formula	space group	system	method	result
InGe3N5	Pc	-	r²SCAN	theoretical density 5.60 g cm⁻³; decomposition energy ΔEd (compound minus competing phases) 34 meV per atom; cohesive energy Ec 4.34 eV/atom
orthorhombic CuZr2Si	Pmc21	-	r²SCAN	theoretical density 6.36 g cm⁻³; decomposition energy ΔEd (compound minus competing phases) 47 meV per atom; cohesive energy Ec 5.59 eV/atom; D(EF) 0.78 per eV per atom
monoclinic Ga3Sr2Si4	Cm	-	r²SCAN	theoretical density 4.00 g cm⁻³; decomposition energy ΔEd (compound minus competing phases) 84 meV per atom; cohesive energy Ec 3.74 eV/atom; D(EF) 0.23 per eV per atom
hexagonal WPN3	P-6m2	-	r2SCAN+rVV10	theoretical density 9.45 g cm⁻³; decomposition energy ΔEd (compound minus competing phases) 135 meV per atom; cohesive energy Ec 5.70 eV/atom
monoclinic Co2Cu3Sr2N3	Pc	-	r²SCAN	theoretical density 6.10 g cm⁻³; decomposition energy ΔEd (compound minus competing phases) 62 meV per atom; cohesive energy Ec 4.22 eV/atom; D(EF) 0.16 per eV per atom
monoclinic Ga2MnSrO6	C2/c	-	r2SCAN+U	theoretical density 4.88 g cm⁻³; decomposition energy ΔEd (compound minus competing phases) 19 meV per atom
triclinic V8Fe11O30	P-1	-	r2SCAN+U	theoretical density 4.94 g cm⁻³
MnMoBO4	Pnma	-	r2SCAN+U	theoretical density 5.19 g cm⁻³; decomposition energy ΔEd (compound minus competing phases) 49 meV per atom
cubic CaCu3Ge2V2O12	Pn-3	-	r²SCAN	theoretical density 5.83 g cm⁻³; decomposition energy ΔEd (compound minus competing phases) 62 meV per atom; cohesive energy Ec 5.16 eV/atom
NbVO4F2	P1	-	r2SCAN+rVV10	theoretical density 4.06 g cm⁻³; decomposition energy ΔEd (compound minus competing phases) 16 meV per atom; cohesive energy Ec 6.00 eV/atom
tetragonal CuBiBaF7	P4/nmm	-	r²SCAN	theoretical density 6.25 g cm⁻³; decomposition energy ΔEd (compound minus competing phases) 61 meV per atom; cohesive energy Ec 4.25 eV/atom
cubic ordered ZnSe0.875S0.125	F-43m	-	HSE06	theoretical density 5.06 g cm⁻³; decomposition energy ΔEd (compound minus competing phases) 5 meV per atom
orthorhombic Rh2CoSb3	Pnma	spin-unpolarized	r2SCAN+rVV10	theoretical density 9.87 g cm⁻³; cohesive energy Ec 4.51 eV/atom; D(EF) 0.461 per eV per atom
orthorhombic MoP2	Pnnm	-	r2SCAN+rVV10	theoretical density 5.24 g cm⁻³; cohesive energy Ec 4.61 eV/atom
SrW5Ge3	P4/mmm	-	r²SCAN	theoretical density 12.79 g cm⁻³; decomposition energy ΔEd (compound minus competing phases) 329 meV per atom; cohesive energy Ec 5.78 eV/atom; D(EF) 0.52 per eV per atom
orthorhombic Mo2ZrN4	Pbcm	-	r²SCAN	theoretical density 7.13 g cm⁻³; decomposition energy ΔEd (compound minus competing phases) -168 meV per atom; cohesive energy Ec 6.30 eV/atom